Simulation summary

NiInGaO4 (P4_122) by r²SCAN+U -> total magnetic moment per atom 0.00 μB per atom
Mn2O(AsO4) (C2/c) by r²SCAN+U (remark: the magnetic order is undecided) -> largest atom-resolved magnetic moment 4.20 μB, magnetization 0.00 T, E(lowest non-FM order) − E(FM) -16.7 meV per magnetic atom
BeMoO3 (P21/c) by r²SCAN -> average volume per atom 9.2 Å3/atom
BNO4 (P21/c) by r²SCAN+rVV10 -> bulk modulus B 16 GPa
TiVN2 (P2/c), double counting: following, bands: pbesol, kelvin: 600 by PBEsol+DMFT at 600 K -> minimum of the magnetic-ion character at the VBM and at the CBM (DMFT, 0 if gapless or if the gap is set by a wide band) 0.00 %
Fe2MoAl (Fm-3m) by r²SCAN -> density ρ 7.51 g/cc, energy relative to competing phases 99 meV atom⁻¹, cohesive energy of the solid 4.75 eV atom⁻¹, density of states at the Fermi level 0.54 per eV per atom
MnIr3 (R-3m), (10-14) face by r²SCAN -> work function φ 5.14 eV
BaSrBe4P4 (Cmmm) by HSE06 -> calculated smallest direct gap 1.25 eV